- pyrochlore Lu2V2O7 (Fd-3m): r2SCAN magnetization M 0.18 μ_B/atom; vs experimental value: saturation moment per atom = 0.169 μB (pyrochlore, 4.2 K)
- Ni2Cu3Cd4Zn3 (Amm2): r²SCAN+rVV10 magnetization M 0.00 μ_B/atom